crystal & symmetry & case & theory & E$_{vac}$ − E$_{F}$ [eV] & experimental value \\
\hline
TaOsAs(110) surface & No. 62 & - & r2SCAN+rVV10 & 4.73 & - \\
Y$_{2}$B$_{5}$(11$\bar{1}$) surface & No. 14 & - & DFT (r2SCAN) & 3.10 & - \\
AuCu3-type ScIn$_{3}$(110) surface & - & - & DFT (r2SCAN) & 3.99 & - \\
LaSnBi(150) surface & No. 63 & - & DFT (r2SCAN) & 3.83 & - \\
NaBaCu$_{2}$Sb$_{2}$(0001) surface & No. 164 & - & r2SCAN+rVV10 & 3.00 & - \\
Nb$_{2}$Tc$_{2}$C$_{3}$(101) surface & No. 12 & - & DFT (PBEsol) & 4.18 & - \\
K2Cu3Se3 & C2/m & (001) surface & r2SCAN+rVV10 & 2.65 & - \\
In2Te & P4/nmm & (211) surface & r2SCAN+rVV10 & 4.29 & - \\
perovskite-type YRh$_{3}$B(211) surface & - & - & r2SCAN+rVV10 & 4.10 & - \\
Hf$_{2}$Si$_{3}$(113) surface & No. 59 & - & r2SCAN+rVV10 & 4.01 & - \\
RhIr$_{3}$O$_{8}$(100) surface & No. 65 & - & DFT (r2SCAN) & 6.11 & - \\
Hf4AsN4Br2 & P63/mmc & (0001) surface & r2SCAN+D4 & 5.74 & - \\
AcSn3 & Pm-3m & (111) surface & DFT-LDA & 3.69 & - \\
MgZr3N4 & I4/mmm & (100) surface & DFT (r2SCAN) & 2.06 & - \\
Y$_{2}$Zr$_{2}$N$_{3}$(101) surface & No. 12 & - & DFT (r2SCAN) & 2.34 & - \\
Lu$_{3}$GaN(110) surface & No. 221 & - & DFT (r2SCAN) & 2.94 & - \\
NdMgSb2 & Pbcm & (011) surface & r2SCAN+rVV10 & 3.83 & - \\
SrAuAl4 & Cmcm & (021) surface & DFT (r2SCAN) & 3.14 & - \\
Sc6AsSe5 & C2/m & (131) surface & DFT (r2SCAN) & 3.07 & - \\
Zr$_{2}$CuSb$_{3}$(001) surface & No. 115 & - & DFT (r2SCAN) & 4.66 & - \\
Co$_{3}$Ni$_{12}$Ga(111) surface & No. 229 & - & DFT (r2SCAN) & 4.94 & - \\
CuBe(100) surface & No. 198 & - & DFT (r2SCAN) & 4.64 & - \\
ordered Hf$_{0.5}$Ti$_{0.5}$N(100) surface & No. 141 & - & DFT (r2SCAN) & 2.37 & - \\
BiSc$_{4}$Si$_{2}$O$_{4}$(103) surface & No. 139 & - & DFT (r2SCAN) & 4.12 & - \\
KPtSi2P & I4mm & (110) surface & DFT (PBEsol) & 3.15 & - \\
PaSi3 & Pm-3m & (211) surface & DFT (PBEsol) & 3.60 & - \\
ZrTc$_{2}$Zn(110) surface & No. 225 & - & r2SCAN+rVV10 & 3.63 & - \\
RuPdAl$_{2}$(211) surface & No. 123 & - & DFT (r2SCAN) & 4.47 & - \\
Pd$_{6}$Zn$_{7}$(110) surface & No. 71 & - & DFT (r2SCAN) & 4.71 & - \\
Cr$_{3}$Si$_{4}$(112) surface & No. 139 & treated as non-magnetic & DFT (r2SCAN) & 4.23 & - \\
VSi2 & Fddd & (111) surface & DFT (r2SCAN) & 4.52 & VSi2 (P6222): work function 3.2 eV (298 K) \\
TiRe4N3 & P63/mmc & (0001) surface & DFT (r2SCAN) & 5.82 & - \\